Simulation summary

Formula & Space group & Method & Average volume per atom [Å³ per atom] \\
\hline
B1 N6 Sc4 Y1 & P3m1, #156 & PBEsol & 13.5 \\
Ag4 Cr1 Ni1 & P6$_2$22, #180 & PBE & 16.9 \\